DFT results

With DFT (r2SCAN), we obtain for PbHfSr₂O₆ (Fm3̄m) (remark: doubtful) an electron effective mass of 0.35 m_e.